Relaxed structures from a DFT study of the aqueous cleavage of the Si-Br bond of Si(SiH3)3-Br (a cluster model of silicon after a halogen's etch) by water; 2 further explicit waters

They can include metastable forms and fragments. Learned potentials proposed many of the starting structures.

The reactants' complex (1 Br, 15 H, 3 O and 4 Si atoms, singlet), relaxed in B3LYP-D4 in a continuum of water:
23
pbc="F F F"
Si -1.53 -0.248 -1.563
Si 0.781 -0.349 -1.182
Si 1.845 1.686 -0.696
Si 1.659 -2.247 -0.12
Br 1.461 -0.834 -3.393
O -0.021 0.203 1.373
O -1.476 2.507 1.533
O -1.564 -2.084 1.732
H -2.311 0.194 -0.383
H -1.765 0.71 -2.676
H -2.004 -1.59 -1.989
H 2.701 2.109 -1.834
H 0.831 2.744 -0.449
H 2.696 1.545 0.513
H 3.084 -2.376 -0.525
H 1.588 -2.176 1.359
H 0.926 -3.451 -0.59
H -0.545 1.038 1.471
H 0.67 0.247 2.051
H -2.382 2.334 1.231
H -1.106 3.099 0.858
H -2.489 -1.813 1.636
H -1.05 -1.249 1.644

The products' complex (1 Br, 15 H, 3 O and 4 Si atoms, singlet), relaxed in B3LYP-D4 in a continuum of water:
23
pbc="F F F"
Si 2.576 -0.224 2.065
Si 0.741 -0.561 0.635
Si -1.282 -0.406 1.835
Si 0.876 -2.66 -0.41
Br -0.353 3.33 0.48
O -2.32 2.268 -1.919
O 0.763 0.575 -0.629
O -0.817 0.412 -2.63
H 3.862 -0.391 1.336
H 2.516 -1.225 3.164
H 2.539 1.139 2.658
H -1.562 -1.726 2.465
H -2.398 -0.081 0.909
H -1.227 0.616 2.911
H 0.882 -3.718 0.634
H -0.294 -2.872 -1.305
H 2.118 -2.773 -1.219
H -2.419 2.954 -2.599
H -1.8 2.691 -1.187
H -0.134 0.402 -1.857
H 0.53 1.502 -0.339
H -1.293 -0.439 -2.615
H -1.504 1.188 -2.382

An intermediate (1 Br, 15 H, 3 O and 4 Si atoms, singlet), relaxed in B3LYP-D4 in a continuum of water:
23
pbc="F F F"
Si 1.014 1.485 -2.054
Si 0.229 0.828 0.049
Si 1.678 1.043 1.873
Si -2.073 0.937 0.454
Br 0.007 3.622 0.4
O -0.166 -2.317 1.971
O -0.875 -1.87 -2.268
O 0.413 -1.02 -0.192
H -0.027 2.236 -2.798
H 1.382 0.291 -2.869
H 2.228 2.328 -1.92
H 0.962 1.581 3.057
H 2.815 1.936 1.538
H 2.243 -0.286 2.251
H -2.763 1.763 -0.57
H -2.665 -0.432 0.398
H -2.358 1.492 1.801
H -0.85 -2.996 1.855
H 0.592 -2.786 2.355
H -0.322 -2.344 -2.91
H -1.592 -2.486 -2.048
H -0.071 -1.415 -0.993
H 0.199 -1.592 0.62
